DFT results

Calculations on a (100) slab of tetragonal In2PdPtBa in P4/nmm (7.1 Å film) with MS0 (remark: doubtful: it includes the strain energy of another functional's geometry) yield a surface formation energy of 0.8 J m-2.
Calculations on a (100) slab of tetragonal SnRhSr in P4/nmm (9.0 Å film) with r2SCAN+SOC (remark: doubtful: it includes the strain energy of another functional's geometry) yield a surface formation energy of 0.7 J m-2.
Calculations on a (0001) slab of rhombohedral Ga4Ir2Sc in R-3m (6.9 Å film) with PET-MAD-S 1.6 (machine-learned potential) yield a surface formation energy of 1.5 J m-2.
Calculations on the (110) surface of Sc4GeO8 in C2/m (8.9 Å film) with HSE yield a surface formation energy of 1.4 J m-2.